Computed values

NiCo2O4 (I41/amd), neutral Co-on-Ni antisite, 28-atom cell | HSE06 | M_tot per cell 9 Bohr magnetons | maximum local spin moment 2.633 Bohr magnetons
AlInZnTe4 (I-4, #82), Hf dopant on an In site (Hf_In), sublattice concentration 1/5 | r2SCAN+D3(BJ) | M_tot per cell 1 Bohr magnetons | maximum local spin moment 0.517 Bohr magnetons
VCa5O6 (C2/m, #12), N dopant on an O site (N_O) (site 1 of 2), sublattice concentration 1/24 | PBEsol (remark: not the ground state) | M_tot per cell 11 Bohr magnetons | maximum local spin moment 2.231 Bohr magnetons
Pd6IrCo5 (Cm, #8), near configuration | r2SCAN (remark: doubtful) | M_tot per cell 25.66 Bohr magnetons
AuSrBa4 (P2_1/m, #11), Ga dopant on an Au site (Ga_Au), sublattice concentration 1/4 | PBEsol (remark: doubtful: the moment doesn't fit the electron count, so bands are partly filled on this k-mesh) | M_tot per cell 1.686 Bohr magnetons | maximum local spin moment 0.074 Bohr magnetons
MnTi2Ba3O9 (P-3m1, #164), neutral O vacancy (V_O) (next to 2 Ti), 45-atom simulation cell | PBEsol+U | M_tot per cell 11 Bohr magnetons | maximum local spin moment 3.776 Bohr magnetons
Ag2MnSnS4 (I-4), Ge substituting for Sn, 1 in 4 | r2SCAN | M_tot per cell 0.000 Bohr magnetons | maximum local spin moment 4.307 Bohr magnetons
WMn2Ba3O9 (P-3m1, #164), Pt dopant on a Mn site (Pt_Mn), sublattice concentration 1/4 | PBEsol | M_tot per cell 13 Bohr magnetons | maximum local spin moment 3.673 Bohr magnetons
tetragonal scheelite bismuth vanadium tetraoxide, Co dopant on a Bi site (Co_Bi), sublattice concentration 1/4 | PBEsol+SOC | M_tot per cell 3.991 Bohr magnetons | maximum local spin moment 2.778 Bohr magnetons | magnitude of the largest atomic orbital magnetic moment 0.109 Bohr magnetons
ZnCd5STe5 (Pmm2, #25), neutral Cd self-interstitial (Cd_i), 24-atom simulation cell | LDA (remark: doubtful) | M_tot per cell 0.110 Bohr magnetons | maximum local spin moment 0.049 Bohr magnetons
chalcopyrite zinc silicon diphosphide, Ru dopant on a Zn site (Ru_Zn), 10% Ru-doped | PBEsol | M_tot per cell 1.998 Bohr magnetons | maximum local spin moment 0.658 Bohr magnetons
CrLiRbO4 (P31c, #159), neutral Li vacancy (V_Li), 42-atom simulation cell | r2SCAN | M_tot per cell 1 Bohr magnetons | maximum local spin moment 0.071 Bohr magnetons
MnMg2Cl6, O dopant on a Cl site (O_Cl) (next to 1 Mg and 2 Mn) in a sheet, sublattice concentration 1/18 | PBEsol | M_tot per cell 14 Bohr magnetons | maximum local spin moment 4.432 Bohr magnetons
zinc metagermanate ilmenite, Nb dopant on a Ge site (Nb_Ge), 25% Nb-doped | WC (remark: doubtful) | M_tot per cell 0.360 Bohr magnetons | maximum local spin moment 0.205 Bohr magnetons
stannite copper cadmium tin selenide (I-42m, #121), Cr dopant on a Sn site (Cr_Sn), sublattice concentration 1/4 | r2SCAN | M_tot per cell 2 Bohr magnetons | maximum local spin moment 2.814 Bohr magnetons
In2Li2STe3 (C2, #5), Sb dopant on a Te site (Sb_Te) (site 1 of 2), sublattice concentration 1/12 | N12 | M_tot per cell 1.001 Bohr magnetons | maximum local spin moment 0.246 Bohr magnetons
dinickel orthosilicate spinel, Pd dopant on a Ni site (Pd_Ni), sublattice concentration 1/8 | PBEsol (remark: doubtful) | M_tot per cell 12 Bohr magnetons
alpha-cristobalite beryllium difluoride (P4_12_12, #92), neutral F vacancy (V_F), 48-atom simulation cell | r2SCAN+D3(BJ) | M_tot per cell 1 Bohr magnetons | maximum local spin moment 0.063 Bohr magnetons
L12 Pt3Co, Zn dopant on a Co site (Zn_Co), sublattice concentration 1/8 | HSE12s (remark: doubtful) | M_tot per cell 25.65 Bohr magnetons
TaLaN2O (Pmc2_1, #26), C dopant on a N site (C_N) (4-fold site), sublattice concentration 1/16 | r2SCAN+D3(BJ)-ATM | M_tot per cell 1 Bohr magnetons | maximum local spin moment 0.455 Bohr magnetons
dilithium sulfate (Cmcm, #63), N dopant on an O site (N_O) (2-fold site), sublattice concentration 1/24 | r2SCAN | M_tot per cell 1 Bohr magnetons | maximum local spin moment 0.529 Bohr magnetons
Al6PAs4Sb (Pm, #6), neutral Al vacancy (V_Al) (next to 3 As and 1 Sb), 24-atom simulation cell | TPSS (remark: doubtful) | M_tot per cell 0.012 Bohr magnetons | maximum local spin moment 0.003 Bohr magnetons
IrCa4O6 (R-3c, #167), Sn dopant on an Ir site (Sn_Ir), sublattice concentration 1/4 | optB86b-vdW+U | M_tot per cell 3.001 Bohr magnetons | maximum local spin moment 0.639 Bohr magnetons
HfMnAs2O8 (I-4m2, #119), neutral Mn-on-As antisite (Mn_As) (site 2 of 2), 36-atom simulation cell | r2SCAN (remark: not the ground state) | M_tot per cell 17 Bohr magnetons | maximum local spin moment 4.437 Bohr magnetons